DFT results

compound & symmetry & system & method & result \\
\hline
tetragonal CaGa$_{4}$ & I4/mmm, #139 & - & DFT-PBEsol & cell volume per atom 19.6 Å³/atom \\
rhombohedral Fe$_{8}$Al$_{3}$ & R$\bar{3}$m, #166 & - & EAM (force field) & lowest Γ-point phonon frequency excluding acoustic modes (imaginary reported as negative) 105.9 cm^-1 \\
rhombohedral Ga$_{5}$PAs$_{3}$Sb & R3m, #160 & (11$\bar{2}$0) surface, 8.1 Å film & DFT-HSE06 & computed E$_{gap}$ 1.55 eV \\
monoclinic Ti$_{2}$VSe$_{6}$ & C2/m, #12 & - & rVV10 & lowest Γ-point phonon frequency excluding acoustic modes (imaginary reported as negative) 70.46 cm^-1 \\
GeSi6C & R3m & (11-20) surface, 7.4 Å film & r2SCAN+SOC & surface energy 1.36 J m⁻² \\
Ir2CoAl4 & R-3m & (0001) surface, 19.9 Å film & BEEF-vdW & surface energy 1.56 J m⁻² \\
trigonal Mo$_{3}$S$_{5}$Se & P3m1, #156 & neutral antisite molybdenum on the sulfur sublattice (Mo$_{S}$) (site 3 of 5), 36-atom cell & r2SCAN+rVV10 & average nearest-neighbor outward relaxation at the defect site -0.063 Å; maximum host-atom displacement Δr$_{max}$ 0.088 Å \\
NaCl-type NpAs & - & (001) surface, 11.4 Å film & DFT (LDA) & E$_{vac}$ − E$_{F}$ 3.99 eV \\
rhombohedral MgCd$_{5}$S$_{2}$Se$_{4}$ & R3, #146 & - & GW (G0W0@r2SCAN) & computed largest gap near E$_{F}$ 2.151 eV; computed HOMO-LUMO energy gap ΔE$_{HL}$ 2.151 eV \\
hexagonal CaZnGe & P$\bar{6}$m2, #187 & - & DFT-PBEsol & lowest Γ-point phonon frequency excluding acoustic modes (imaginary reported as negative) 60.95 cm^-1 \\
cubic BaIn$_{2}$O$_{4}$ & Fd$\bar{3}$m, #227 & neutral oxygen self-interstitial (O$_{i}$), 28-atom cell, from the pure elements & DFT-PBEsol & defect formation energy 0.41 eV \\
ScSe2 & P-1 & sheet, 2 layers & vdW-DF3-opt2 & ionization potential (IP) 6.21 eV \\